DFT results

the gas-phase ion-pair formation e⁻ + As(O)H2 → AsH2⁺ + O⁻ + e⁻
functional: ωB97M-V//ωB97X-D3(BJ)
remark: not checked against measurements
thermochemical threshold at 0 K: 11.10 eV

SiCl$_{2}$I$_{2}$ surface species on an MoSi$_{2}$(112) slab (tetragonal, Si-terminated)
functional: RPBE//rev-vdW-DF2
remark: the same calculation in rev-vdW-DF2 missed its lab check; an adsorbate has partly split
adsorption energy, with more negative values meaning stronger binding: 0.25 eV
ΔE$_{f}$ [HCl(g)/SiH$_{4}$(g)/HI(g)/H$_{2}$(g) reference]: -2.24 eV

vacuum-separated HfO$_{2}$ (110) slab containing 6 cation planes and constructed from the tetragonal structure (space group P42/nmc), indexed with a = 3.6 Å, b = 3.6 Å, c = 5.2 Å, 1 × (O → 2 F) per 26 Å² surface cell on each side
functional: PBEsol on r²SCAN+rVV10 geometries
remark: not checked against measurements; it may have no barrier to the lower form; only metastable
surface formation energy (mean of both faces, relative to the crystal and free HF and H2O at 0 K): 0.39 J/m²
energy above the monoclinic bulk (space group P21/c), with HF and H$_{2}$O referenced to the free molecules at 0 K: 238.9 meV per cation
magnitude of the vacuum-level offset between the two faces: 0.11 eV

HfAl$_{2}$O$_{5}$ in non-crystalline form, reaction Al-O + NH3 → Al-NH2 + H-O of one molecule with one Al-O bond, at a typical 1.82 Å bond making Al–O–Al angles of 98° and 132°, target Al bonded to 5 O, leaving O to 3 Al
functional: r²SCAN on r²SCAN+rVV10 geometries
remark: barely checked against measurements; a learned potential made the glass; other bonds change too; probably about 0.2 eV too low, to judge by coupled cluster on molecules; the search is unsure in glasses with a metal; includes the molecule's move from another atom, where it may react more easily; the attacked bond doesn't fully break
energy barrier relative to the most stable pre-reaction complex at the bond: 1.55 eV

α-quartz SiO2 (space group P3221), S on O's site next to a vacancy of O, net spin 1 μB at charge -1 and 0 μB at charge -2, in a metastable form at charge -2
functional: r²SCAN
remark: the same atoms are lower as another defect; one charge would lose its carrier to a band; such barriers missed their lab check, and real ones can be far lower
classical barrier for electron capture at charge state -1 (configuration-coordinate diagram): 0.77 eV

0.25 ML O(hcp)/Ru(0001)-(2×2), surface Ru atom (bonded to H and 9 Ru; 1.2 Å below the adsorbate-free surface's top heavy atom) beside the adsorbed product of the step ZnEt2 → ZnEt* + Et*, surface concentration Γ = 0.99 nm⁻²
functional: RPBE ΔSCF on r²SCAN+rVV10 geometries
remark: its lab check passed, but had no case like this; the product may have lower forms
Ru 3d5/2 BE (vs. E$_{F}$, one-point calibration to experiment): 279.57 eV
Ru 3d5/2 chemical shift referenced to the substrate's own Ru 3d5/2 line: -0.43 eV

a-Al$_{2}$O$_{3}$ with a surface OH coverage of 7.2 per nm², reaction C6H4N3* + H2 → benzotriazole + H* at a full inhibitor layer of benzotriazole (bound by benzotriazole + OH* → C6H4N3* + H2O; 3.6 per nm²), 1.11 nm² surface unit cell, gas-phase pressure of 10 Pa
functional: transition-state theory on optB88-vdW//r²SCAN+rVV10
remark: r2SCAN+rVV10 missed its lab check on layers' densities and losses; includes a surface proton's move; one patch of a glass that a learned potential made; other bonds change too; the loss may only thin the layer; the slab has a lower form
log10 of the net turnover frequency in s⁻¹ at 150 °C, neglecting competing reactions: -19.6
log10 of the net turnover frequency in s⁻¹ at 250 °C, neglecting competing reactions: -14.6
log10 of the net turnover frequency in s⁻¹ at 350 °C, neglecting competing reactions: -11.6
log10 of the net turnover frequency in s⁻¹ at 450 °C, neglecting competing reactions: -9.6

gas-phase EI fragmentation AsO$_{2}$(OH) + e⁻ → [AsO(OH)]⁺ + O + 2e⁻
functional: r²SCAN-D4//ωB97X-D3(BJ)
remark: not checked against measurements
thermochemical threshold at 0 K: 13.43 eV

aqueous cleavage of the Si-Ge bond of Si(OSiH3)2(GeH3)-GeH3 (a cluster model of SiGe under its native oxide) by F⁻, microsolvated by 3 extra waters, 1 mol/L etchant, associative route
functional: ωB97M-V/SMD//B3LYP-D4
remark: this method missed its lab check; in ωB97M-V/SMD it lies below a neighboring minimum, so is no barrier from that side
relative Gibbs energy of TS1 (Si-F formation, 25 °C, separated reactants taken as zero): 31.5 kJ/mol
ΔG(TS3, Si–O formation) vs. separated reactants at 25 °C: 33.1 kJ/mol
G$_{rel}$ of the 4th TS (H transfer, 25 °C, zero at separated reactants): 32.5 kJ/mol

gaseous ZrMe2, name: dimethylzirconium
functional: PBE0-D3(BJ)//ωB97X-D3(BJ)
remark: the singlet is spin-contaminated, so the true gap may differ much; a ground state's spin is unsure
E$_{el}$(S = 0) − E$_{el}$(S = 1): 0.08 eV

the gas-phase reaction NbH3Cp2 → NbH2(cyclo[CCHCHCHCH])Cp + H2
functional: r²SCAN-D4//PBE0-D3(BJ)
remark: not checked against measurements
ΔH_298K of reaction: 251.5 kJ/mol

hexagonal La$_{2}$O$_{3}$, Al$_{La}$, charge +1, spin 1/2, about Cs symmetry, nucleus: Al with 4 O at 1.80 to 1.81 Å, part of the defect, 3.39 Å from the atom with the most spin
functional: PBEsol on HSE06 geometries
remark: the isotropic part lacks core polarization
isotropic ²⁷Al HFCC: -2.35 MHz
²⁷Al anisotropic hyperfine constant b (A∥ = a + 2b): 0.38 MHz

the intermediate in the aqueous cleavage of the Ge-Si bond of GeH2(SiH3)-SiH3 (a cluster model of SiGe) by water, 3 further explicit waters, in pure water, direct path with no adduct; at this point: with the bond broken and a new group on the center
functional: ωB97M-V/SMD//B3LYP-D4
intrinsic atomic orbital (IAO) charge on the Ge center: 0.64 e
leaving-silicon IAO charge: -0.28 e
Wiberg bond index (WBI) for the new Ge-O bond: 0.60

gas-phase dipolar dissociation e⁻ + BrF → Br⁺ + F⁻ + e⁻
functional: PBE0-D3(BJ)//ωB97X-D3(BJ)
remark: not checked against measurements
thermochemical threshold at 0 K: 10.99 eV

InP (space group F$\bar{4}$3m), stretched along [100], otherwise unconstrained
functional: r²SCAN
transverse strain ε_[010] under an applied tensile strain of 1%: -0.4 %
transverse strain ε_[010] under an applied tensile strain of 2.5%: -0.9 %
transverse strain ε_[010] under an applied tensile strain of 5%: -1.7 %
transverse strain ε_[010] under an applied tensile strain of 7.5%: -2.4 %
transverse strain ε_[010] under an applied tensile strain of 10%: -3.1 %
transverse strain ε_[010] under an applied tensile strain of 12.5%: -3.7 %

rocksalt-structured Ga$_{0.75}$Sc$_{0.25}$N with substitutional In at a cation fraction of 2.08%, stress-free, Ga$_{35}$Sc$_{12}$InN$_{48}$ SQS supercell, one configuration
functional: GGA-PBEsol
remark: the same calculation in r2SCAN+rVV10 missed its lab check
energy relative to the wurtzite phase: 444.5 meV per formula unit

amorphous multicomponent oxide with In, Ga and Zn cations in a mole ratio of 2:2:1, Ga atom (bonded to 5 O; 3.36 Å from the defect) at interstitial H (charge -1; as H on metal; nearest metals Zn at 1.6 Å, In at 1.9 Å, In at 3.0 Å, Zn at 3.3 Å and Zn at 3.3 Å)
functional: LAK on r²SCAN geometries
remark: such values missed their lab check; a learned potential made the glass; usually not the lowest form at this charge; includes a lasting rearrangement of the glass
quadrupole interaction constant C_Q of the ⁷¹Ga nucleus: 13.7 MHz

a-InGaZnO$_{4}$ at a low density of 5.24 g/cm³, Ga atom (neighbours O at 1.85, 1.86 and 1.87 Å; nearest metal Ga at 2.95 Å; 1.8 Å from the defect) with the most spin in its sphere at an O vacancy (charge +1; the missing O was bonded to 1 Ga and 3 Zn; nearest metals Ga at 1.8 Å, Zn at 2.5 Å, Zn at 2.5 Å, Zn at 2.7 Å and Zn at 3.7 Å)
functional: r²SCAN
remark: not checked against measurements; a learned potential made the glass; this method's Ga and In couplings were 30 to 70% too small in two measured radicals; the isotropic part lacks core polarization; this form is never the stable one in HSE06
a$_{iso}$ for ⁶⁹Ga: 2591 MHz
principal value of A(⁶⁹Ga) with the smallest magnitude: 2514 MHz
intermediate-magnitude ⁶⁹Ga A-tensor principal component: 2516 MHz
gallium-69 principal hyperfine parameter A of largest magnitude: 2742 MHz

silicon dangling bond with three oxygen back bonds near the interface between SiO$_{2}$ and the polar surfaces of 4H-SiC, 4.6 Å into the amorphous SiO2 from interface 1, the Si face, (0001), of 4H-SiC against SiO2, total charge 0, reaction: Si• + NH3 → Si-NH2 + H
functional: HISS
remark: one path at one site in one model; the bonds that change differ from those named; not checked against measurements
TS energy referenced to the separated reactants, neutral dangling bond and gas-phase NH$_{3}$: 0.67 eV
E$_{FS}$ relative to neutral DB + NH$_{3}$(g): -0.09 eV

ordinary oxygen site in the vicinity of the interface of amorphous SiO$_{2}$ on amorphous InGaZnO$_{4}$, model #2, 2.9 Å into the amorphous SiO2 from interface 1, total charge +1, reaction: O-H → H on another O, sought towards the channel's middle
functional: HSE
remark: one path at one site in one model; may include a change elsewhere in the stack; more than one step, with one saddle converged; not checked against measurements
forward energy barrier: 0.57 eV
activation energy for the reverse reaction, E$_{a}$,r: 2.78 eV

wurtzite-type Al$_{0.67}$Sc$_{0.33}$N with yttrium substituted on 12.5% of the cation sites, stress-free, Al$_{26}$Sc$_{16}$Y$_{6}$N$_{48}$ SQS supercell, one configuration, monodomain
functional: r²SCAN
remark: the same calculation in r2SCAN+rVV10 missed its lab check
d33: 30.3 pm/V
d31: -11.3 pm/V
d15: -2.4 pm/V
clamped-film piezoelectric coefficient d33,f along c: 14.67 pm/V

amorphous multicomponent oxide with In, Ga and Zn cations in a mole ratio of 4:1:1, In atom (bonded to 5 O; 3.89 Å from the defect) at an O vacancy (charge 0; the missing O was bonded to 3 In; nearest metals In at 1.5 Å, In at 1.9 Å, In at 2.9 Å, In at 3.5 Å and In at 3.7 Å)
functional: LAK on r²SCAN geometries
remark: such values missed their lab check, which had only other elements; a learned potential made the glass; the structure isn't a minimum in HSE06
C_Q(¹¹⁵In): -252 MHz

monoclinic HfO2(001) between Ti3AlC(001) electrodes, added O atom (bonded to 1 Al at 1.83 Å and 4 Ti at 2.03 to 2.06 Å; 4.1 Å into the electrode from the electrode's outer plane) at interstitial O (4.1 Å into the electrode from the electrode's outer plane) in a stack
functional: r²SCAN ΔSCF
remark: atoms' shifts narrowly missed their lab check; one small model of the interface; the stack's own moments are left out; the shift's zero is unsure by a few tenths of an eV; includes this model's interface dipole
O 1s CLS vs. the average BE 3–5.5 Å from the metal in defect-free m-HfO$_{2}$(001): -0.10 eV

calcium-doped ZrO$_{2}$ in the polar Pca2_1 phase, Ca on 3.12% of cation sites with compensating V_O on 1.56% of O sites, (111) film, +3% epitaxial strain, one Zr$_{31}$CaO$_{63}$ SQS supercell
functional: DFT-LDA
remark: not checked against measurements
average clamped static dielectric constant: 31.6
clamped out-of-plane dielectric constant of the film (static): 32.6
tr(ε$_{∞}$)/3: 5.41
κ along the long axis a (static, fixed strain): 23.1
strain-clamped static dielectric constant ε$_{bb}$: 32.5
clamped static relative permittivity along the polar axis c: 39.3